DFT results

At the r2SCAN meta-GGA level, a neutral P interstitial in Y2ZrP3 in I4/mmm (30-atom cell) shows a maximum host-atom displacement of 1.014 Å.
According to r2SCAN meta-GGA, neutral H_i in Ru in R-3m, no. 166 (simulation box of 36 atoms) has a maximum host-atom displacement of 0.062 Å.
According to r2SCAN meta-GGA, neutral Zr_i in K3ZrNb2O9 in P-3m1, no. 164 (simulation box of 30 atoms) has a maximum host-atom displacement of 1.542 Å.
At the r2SCAN meta-GGA level, a neutral Al interstitial in Sc3PtGa2Al3 in P-62m (27-atom cell) shows a maximum host-atom displacement of 1.057 Å.
According to r2SCAN meta-GGA, a neutral O interstitial in Ba2MgF6 in P-3m1 (27-atom cell) has a maximum host-atom displacement of 1.015 Å.
At the r2SCAN meta-GGA level, neutral O_i in Au5Cu7 in C2/m, no. 12 (simulation box of 36 atoms) shows a maximum host-atom displacement of 0.426 Å.
According to r2SCAN meta-GGA, neutral N_i in Hf2V3Co in R-3m, no. 166 (simulation box of 24 atoms) has a maximum host-atom displacement of 0.430 Å.
According to r2SCAN meta-GGA, a neutral As interstitial in Al7As6Sb in R3m (42-atom cell) has a maximum host-atom displacement of 0.898 Å.
At the HSE06 hybrid DFT level, neutral F_i in CsHgBiF6 in P312, no. 149 (simulation box of 27 atoms) shows a maximum host-atom displacement of 0.600 Å.
At the r2SCAN meta-GGA level, a neutral Zn interstitial in Ba2CaCu2ZnO6 in P4/mmm (48-atom cell) (remark: doubtful: the cell, or its vacuum, may be too small for this result) shows a maximum host-atom displacement of 0.771 Å.
At the r2SCAN meta-GGA level, a neutral O interstitial in Sc3In2GaN6 in P-3m1 (36-atom cell) shows a maximum host-atom displacement of 0.763 Å.
At the r2SCAN meta-GGA level, neutral V_Ti (14-fold site) in Ti4GaC2 in Cmcm, no. 63 (simulation box of 42 atoms) shows a maximum host-atom displacement of 0.263 Å.